DFT results

NH₂-terminated α-cristobalite SiO₂(101) (4.9 NH₂/nm²), band of the N-C stretch of CH3 bonded to N (mixed with the N-C stretch of CH2 bonded to C and N; skeletal bend at Hf bonded to five N; the higher in wavenumber of 2 such; one mode per cell) at the reacting site after the step N-H* + Hf(NEtMe)4 → N-Hf(NEtMe)3* + HNEtMe, cell area 1.6 nm² / DFT (PBEsol) (remark: not checked against measurements; one of several forms of this termination; the product may have lower forms; rough, from few k-points) / infrared intensity (per cell, summed over both in-plane directions) 40 km/mol
hydroxylated α-Al₂O₃(0001) slab bearing 15.3 bridging OH per square nanometer of surface, band of the O-H stretch of weakly hydrogen-bonded OH bonded to two Al (mixed with the O-H stretch of OH bonded to two Al; one mode per cell) at the reacting site after the step O-H* + SiH2Cl2 → O-SiH2Cl* + HCl, cell area 1.4 nm² / rev-vdW-DF2 (remark: not checked against measurements; the product may have lower forms) / infrared intensity (per cell, field normal to the surface) 80 km/mol
Si(001)-2×1 with adsorbed H on all spectator sites, band of the Ge-Si stretch of SiH3 bonded to Ge (mixed with the motion of the slab's own bonds; one mode per cell) at the reacting site after the step Si2H6(g) → SiH3* + SiH3* (at neighbouring atoms of two dimers in one row (bare Si and bare Ge)), cell area 2.4 nm² / rev-vdW-DF2 (remark: not checked against measurements; the product may have lower forms; less sure, as it couples to atoms that were held) / infrared intensity (per cell, field normal to the surface) 0.0 km/mol
hydroxylated monoclinic HfO2(-111), with 2.3 terminal OH and 2.3 bridging OH per nm², band of the bend of OH bonded to two Hf (the higher in wavenumber of 2 such; 2 modes per cell) at the reacting site before the step O-H* + HfBr4 → O-HfBr3* + HBr, 1.3 nm² cell / r2SCAN+rVV10 (remark: not checked against measurements) / infrared intensity (per cell, field normal to the surface) 2.1 km/mol
β-Si₃N₄(0001) with NH₂ and NH coverages of 6.0 and 6.0 nm⁻², band of the symmetric N-H stretch of weakly hydrogen-bonded NH2 bonded to Si (2 modes per cell) at the reacting site after the step N-H* + Hf(MeCp)2Me(OMe) → N-Hf(MeCp)2(OMe)* + CH4, cell area 1.5 nm² / rev-vdW-DF2 (remark: not checked against measurements; the product may have lower forms) / infrared intensity (per cell, field normal to the surface) 12 km/mol
AlN(0001), with NH2 on three in four of the top Al atoms and NH3 on the rest, band of the antisymmetric N-H stretch of hydrogen-bonded NH3 bonded to Al (3 modes per cell), 1.0 nm² cell / DFT (PBEsol) (remark: not checked against measurements; the slab has an unscreened polarization field) / infrared intensity (per cell, field normal to the surface) 0.1 km/mol
hydroxylated MgO(111), with 13.1 bridging OH per nm², band of the rock of CH3 bonded to Si (mixed with the antisymmetric Si-C stretch of CH3 bonded to Si; the 3rd highest in wavenumber of 3 such; 2 modes per cell) at the reacting site after the step O-H* + SiMe3(NMe2) → O-SiMe3* + HNMe2, 0.9 nm² cell / DFT (PBEsol) (remark: not checked against measurements; the product may have lower forms; rough, from few k-points) / infrared intensity (per cell, summed over both in-plane directions) 17 km/mol
Ge(100)-(2×1):H with one H bonded to each Ge of every dimer, band of the bend of GeH bonded to three Ge (8 modes per cell) at the reacting site before the step Ge-H* + Hf(NMe2)4 → Ge-Hf(NMe2)3* + HNMe2, cell area 1.3 nm² / r2SCAN+rVV10 (remark: not checked against measurements; this method's intensities are noisy on Si and Ge, and weak ones by twofold or more) / infrared intensity (per cell, field normal to the surface) 1.7 km/mol
4H-SiC(0001) with one Si–H bond at every outermost Si atom, band of the bend of SiH bonded to three C (24 modes per cell), cell area 1.0 nm² / DFT (PBEsol) (remark: not checked against measurements; rough, from few k-points) / infrared intensity (per cell, summed over both in-plane directions) 7200 km/mol